Computed values

At the level of a mean-field microkinetic model on RPBE//rev-vdW-DF2 (worse than guessing on published processes), thermal ALD of CuAl2 on Al-terminated θ-CuAl2(001) from Cu(hfac)(cod), then AlH(CH3)2 (doses: 10 Pa for 2 s then 100 Pa for 10 s, with 5 s purges, cod: 1,5-cyclooctadiene, hfac: hexafluoroacetylacetonate) (remark: this model missed its lab check; the precursor already loosens a ligand as it lands; the model has no sink for the precursor's carbon, so any that stays limits growth; some by-products' volatility is assumed; saturation is unsure, as dense layers rebuild the surface; no growth of CuAl2, with solid C favoured; that may be false, as this functional puts deposition too far uphill; the co-reactant alone keeps depositing its own metal) shows a net number of Al atoms deposited per unit area per cycle at 100 °C of 0.00 atoms/nm² and a net number of Cu atoms deposited per unit area per cycle at 100 °C of 0.00 atoms/nm².